Computed values

crystal, space group, case, method, result
Ti2Ta2Co, "I4/mmm, no. 139", -, PBEsol, cell parameter a 3.102 angstrom; lattice constant c 16.01 angstrom
CaNbB4, "P6/mmm, no. 191", -, r2SCAN, cell parameter a 3.109 angstrom; lattice constant c 7.490 angstrom; crystal density 4.668 g/cm³; mean nearest-neighbour distance 2.062 angstrom; shortest interatomic contact 1.795 angstrom
Pd2CuIn, P4/mmm, "Fe substituting for Cu, 1 in 8", r2SCAN, cell parameter a 4.065 angstrom; lattice constant c 3.702 angstrom; mean distance between the dopant and its 12 nearest neighbours 2.795 angstrom; change in average atomic volume 0.322 %
Hf3SSe5, Cm, -, HSE06+D3, cell parameter a 6.434 angstrom; cell parameter along the b axis 11.14 angstrom; lattice constant c 6.308 angstrom; crystal density 7.066 g/cm³; mean nearest-neighbour distance 2.601 angstrom; average nearest-neighbor distance around Hf (CN = 6) 2.638 angstrom